DFT results

Task: estimate the BLYP result for Zn₃Ca₂Sr (110) (P4/mmm) (5.2 Å slab).
Answer: average DOS within approximately ±0.2 eV of the Fermi level 0.583 states/eV per atom

Task: estimate the SCAN+rVV10 result for Ir₂Ti (010) (Cmmm) (17.7 Å slab).
Answer: average DOS within approximately ±0.2 eV of the Fermi level 0.689 states/eV per atom

Task: estimate the DFT (r2SCAN) result for L12 GaFe₃ (311) (5.4 Å slab).
Answer: average DOS within approximately ±0.2 eV of the Fermi level 0.612 states/eV per atom, degree of spin polarisation around EF -47.89 % and maximum atom-resolved spin moment 3.018 μ_B

Task: estimate the hybrid DFT (HSE06) result for Ni₃PtFe₃Mn (P4mm).
Answer: average DOS within approximately ±0.2 eV of the Fermi level 0.361 states/eV per atom, degree of spin polarisation around EF -39.32 % and maximum atom-resolved spin moment 3.998 μ_B

Task: estimate the r2SCAN+rVV10 result for Ni₃Y₂ (Cmce).
Answer: average DOS within approximately ±0.2 eV of the Fermi level 0.680 states/eV per atom

Task: estimate the r2SCAN+SOC result for TiNbGe (P-62m).
Answer: average DOS within approximately ±0.2 eV of the Fermi level 0.680 states/eV per atom

Task: estimate the DFT (PBEsol) result for Co₂Fe₂Mn₃ (112̄0) (R3̄m) (3.6 Å slab) (remark: doubtful).
Answer: average DOS within approximately ±0.2 eV of the Fermi level 1.265 states/eV per atom, degree of spin polarisation around EF -16.86 % and maximum atom-resolved spin moment 3.372 μ_B

Q: What does BEEF-vdW give for IrLa₂Ca (112̄0) (R3̄m) (6.2 Å slab)?
A: The average DOS within approximately ±0.2 eV of the Fermi level is 1.228 states/eV per atom.

Task: estimate the mTASK result for a film with its surfaces parallel to the (100) planes of SnMgP (≈9-Å-thick layer with the outermost Mg substituted by In, indices in the ordered crystal's lattice basis) (remark: doubtful).
Answer: average DOS within approximately ±0.2 eV of the Fermi level 0.541 states/eV per atom

Q: What does DFT (r2SCAN) give for Cu₃Ag₂ (101) (P4/nmm) (11.3 Å slab)?
A: The average DOS within approximately ±0.2 eV of the Fermi level is 0.261 states/eV per atom.

Task: estimate the hybrid DFT (HSE06) result for Pt₃BaAs (100) (Cmcm) (12.7 Å slab).
Answer: average DOS within approximately ±0.2 eV of the Fermi level 0.212 states/eV per atom

Task: estimate the DFT (r2SCAN) result for CoCrV₄ (P4/mmm).
Answer: average DOS within approximately ±0.2 eV of the Fermi level 0.849 states/eV per atom

Task: estimate the r2SCAN+D3(BJ)-ATM result for the (110) surface of MgSc3Pd2 (P4/mmm) (9.5 Å film).
Answer: average DOS within approximately ±0.2 eV of the Fermi level 0.869 states/eV per atom

Q: What does LDA (VWN) give for MoPt (P4/mmm)?
A: The average DOS within approximately ±0.2 eV of the Fermi level is 0.880 states/eV per atom and the mean magnitude of the group velocity on the Fermi surface is 4.494 10⁵ m/s.

Q: What does DFT (r2SCAN) give for a film with its surfaces parallel to the (110) planes of Au₂MnMg (t ≈ 9 Å, outermost Mg atoms replaced with Zn) (remark: doubtful)?
A: The average DOS within approximately ±0.2 eV of the Fermi level is 0.399 states/eV per atom and the degree of spin polarisation around EF is -12.22 %.

Q: What does r2SCAN+SOC give for InBaP (100) (Pnma) (7.6 Å slab) (remark: doubtful)?
A: The average DOS within approximately ±0.2 eV of the Fermi level is 0.310 states/eV per atom.

Task: estimate the DFT (PBEsol) result for InLa₈Mg₂ (110) (C2/m) (10.4 Å slab).
Answer: average DOS within approximately ±0.2 eV of the Fermi level 1.396 states/eV per atom

Task: estimate the DFT (r2SCAN) result for HfNiAs₂ (001) (Pnma) (19.4 Å slab).
Answer: average DOS within approximately ±0.2 eV of the Fermi level 0.498 states/eV per atom

Q: What does HISS give for Cu₅Ag (Amm2)?
A: The average DOS within approximately ±0.2 eV of the Fermi level is 0.228 states/eV per atom.

Task: estimate the r2SCAN+rVV10 result for Ni₂RhTe₆ (112̄0) (P3̄1m) (6.7 Å slab).
Answer: average DOS within approximately ±0.2 eV of the Fermi level 0.679 states/eV per atom

Task: estimate the hybrid DFT (HSE06) result for PtCo₂ (100) (Pnma) (10.3 Å slab) (remark: doubtful: the cells may be in different spin or electronic states, so their differences needn't come from the stated change).
Answer: average DOS within approximately ±0.2 eV of the Fermi level 0.286 states/eV per atom, degree of spin polarisation around EF -2.45 % and maximum atom-resolved spin moment 2.384 μ_B

Task: estimate the hybrid DFT (HSE06) result for Zr₂YN₃ (001) (I4/mmm) (20.9 Å slab).
Answer: average DOS within approximately ±0.2 eV of the Fermi level 0.193 states/eV per atom

Task: estimate the hybrid DFT (HSE06) result for a film with its surfaces parallel to the (101̄1) planes of In₄Rh₂Ir (≈8-Å-thick layer with the outermost In substituted by Al, indices in the ordered crystal's lattice basis).
Answer: average DOS within approximately ±0.2 eV of the Fermi level 0.373 states/eV per atom

Q: What does vdW-DF-cx give for the (110) surface of CrB-type HfAl (Cmcm) (12.3 Å film)?
A: The average DOS within approximately ±0.2 eV of the Fermi level is 0.926 states/eV per atom.

Q: What does BEEF-vdW give for SnIn₂ (001) (C2/m) (19.5 Å slab)?
A: The average DOS within approximately ±0.2 eV of the Fermi level is 0.478 states/eV per atom.

Task: estimate the hybrid DFT (HSE06) result for the (10-10) surface of Sc3Pt2Ga3 (P-62m) (6.1 Å film) (remark: doubtful).
Answer: average DOS within approximately ±0.2 eV of the Fermi level 0.551 states/eV per atom

Task: estimate the DFT (PBEsol) result for AlTa₂C MAX phase (101̄0) (10.6 Å slab).
Answer: average DOS within approximately ±0.2 eV of the Fermi level 0.475 states/eV per atom

Task: estimate the DFT (PBEsol) result for TiZr₂N₂ (100) (C2/m) (9.2 Å slab).
Answer: average DOS within approximately ±0.2 eV of the Fermi level 0.802 states/eV per atom

Q: What does HSE03 give for Ga₂InBAs₄ (R3m)?
A: The average DOS within approximately ±0.2 eV of the Fermi level is 0.025 states/eV per atom.

Q: What does DFT (LDA) give for the (010) surface of TiSi (Cmmm) (12.4 Å film)?
A: The average DOS within approximately ±0.2 eV of the Fermi level is 0.716 states/eV per atom.

Q: What does DFT (r2SCAN) give for CoMn₂Sb (110) (F4̄3m) (8.3 Å slab)?
A: The average DOS within approximately ±0.2 eV of the Fermi level is 0.469 states/eV per atom, the degree of spin polarisation around EF is -12.25 % and the maximum atom-resolved spin moment is 3.865 μ_B.

Task: estimate the DFT (PBEsol) result for Mo₃Tb₂Si₄ (010) (P2₁/c) (10.2 Å slab).
Answer: average DOS within approximately ±0.2 eV of the Fermi level 2.016 states/eV per atom, degree of spin polarisation around EF -71.55 % and maximum atom-resolved spin moment 5.985 μ_B